Simulation summary

Calculations on one HCl molecule in amorphous SiO2 with one OH group per six Si atoms (Si36O75H6 model) (most stable location in one simulation box, center-to-nearest-atom distance in undisturbed glass: 2.49 Å, shortest contact: H···O 1.69 Å) with r2SCAN on r2SCAN+rVV10 geometries (remark: not checked against measurements; the glass is a bond-switching model) yield an insertion energy (from the gas phase, negative when bound) of -0.25 eV.

With RPBE on rescaled r2SCAN geometries, we obtain for F at a vacancy trap on the Co sublattice of cubic CoSi [No. 198] (relative to the defect-free crystal, F adjacent to 1 Si, HF as F source and H2 as by-product, pure Co as reservoir for the removed Co) (remark: not checked against measurements) an E_sol (no ZPE) of 4.26 eV and a solution energy including r2SCAN zero-point energy of 4.20 eV.